Simulation summary

## tantalum(III) nitride in P$\bar{6}$m2, Pd diffusion by exchange with a vacancy, N sublattice, paired with V_N, rich limits at the elemental references or the onset of spontaneous vacancy formation, other compounds not considered
optB86b-vdW on r²SCAN geometries results
remark: the same calculation in r2SCAN missed its lab check; diffusion in real samples may be far faster
diffusion activation energy at the equilibrium vacancy concentration under Ta-rich conditions: 5.18 eV
diffusion activation energy at the equilibrium vacancy concentration under N-rich conditions: 7.85 eV

## O vacancy near the SiO$_2$/Si(001) interface (model 3), 5.6 Å deep in a-SiO$_2$, measured from interface 1
HISS results
remark: one site in one model; one charge is only metastable; includes a wider rearrangement of the stack; the same calculation in HSE06 missed its lab check
energy of the +1/0 charge transition level above the valence-band maximum of silicon: -1.32 eV

## single layer of MoS$_2$, modified by S→Cl substitution at 2.9 per nm², recoil ejection of MoCl2 from the surface, MoCl$_2$ incl. shared ligands, outward surface-normal kick, 4 Mo-S, 4 Cl-Mo surface bonds, Mo 1.90 Å below the top atom, 1.40 nm² cell, 0 K
r²SCAN molecular dynamics results
remark: not checked against measurements
estimated asymptotic outward kinetic energy of MoCl$_2$ for an initial recoil energy of 13.12 eV: 0.59 eV
estimated asymptotic outward kinetic energy of MoCl$_2$ for an initial recoil energy of 14.07 eV: 1.69 eV

## amorphous Ga2O3, O atom (bonded to 4 Ga; to 3 Ga without the defect; 3.30 Å from the defect) at interstitial H (charge +1; as a hydroxyl; nearest metals Ga at 2.3 Å, Ga at 2.6 Å, Ga at 2.7 Å, Ga at 2.7 Å and Ga at 2.9 Å)
r2SCAN meta-GGA results
remark: such values missed their lab check; a learned potential made the glass
NQCC C_Q for ¹⁷O: -3.12 MHz
electric field gradient asymmetry parameter: 0.45

## amorphous SiO2 on amorphous InGaZnO4 (model 2), O atom (bonded to 1 H at 0.97 Å, 1 Ga at 1.83 Å and 1 In at 2.23 Å; bonded to the added H; 2.0 Å into the amorphous InGaZnO4 from the interface) at an O vacancy with added H (charge +3; 2.4 Å into the amorphous InGaZnO4 from the interface) in a stack
PBEsol ΔSCF on HSE06 geometries results
remark: atoms' shifts narrowly missed their lab check; one small model of the interface; includes a wider rearrangement of the stack; an unsure alignment; atoms move off their sites; the passivant doesn't stay bonded at the defect
O 1s chemical shift relative to the same atom in the absence of the defect: 1.72 eV
initial-state O 1s binding energy shift relative to the same atom in the defect-free structure: 1.05 eV
contribution of final-state screening to the oxygen 1s XPS shift compared with the same atom without the defect: 0.67 eV

## reaction HCl* → Cl* + H* on Ni-terminated δ-Ni2Si(100) (axes b < a < c) precovered with 2.9 PF3 per nm², supercell area of 1.05 nm²
r²SCAN+rVV10//rev-vdW-DF2 results
remark: the same calculation in rev-vdW-DF2 missed its lab check on clean surfaces' barriers; any barrier to entering the layer is left out
energy of the activated complex relative to the reactant in the gas phase: -0.58 eV

## amorphous In-Ga-Zn oxide (In:Ga:Zn = 1:3:6), 42 Zn atoms, defect-free, quenched sample 8
HSE06 on r²SCAN geometries results
remark: such values missed their lab check; a learned potential made the glass
mean absolute ⁶⁷Zn quadrupolar coupling constant C_Q over all sites: 24.3 MHz
average magnitude of C_Q(⁶⁷Zn) for the 3 Zn atoms bonded to 3 O: 54.7 MHz
average magnitude of C_Q(⁶⁷Zn) for the 36 Zn atoms bonded to 4 O: 22.0 MHz
average magnitude of C_Q(⁶⁷Zn) for the 3 Zn atoms bonded to 5 O: 21.7 MHz

## reaction Ni(Me-amd)2* → Ni(CH3NC(CH3)NCH2)(Me-amd)* + H* on Al/Ni-terminated NiAl(110) precovered with 21.9 Ni per nm², 1.64 nm² cell, Me-amd: N,N'-dimethylacetamidinate
rev-vdW-DF2 results
remark: this method missed its lab check on clean surfaces' barriers; the program warned about an electronic state; the clean surface was searched harder than the layer; it binds differently on the clean surface
ΔE$_a$,app (covered − clean), with gas-phase reference states: -1.04 eV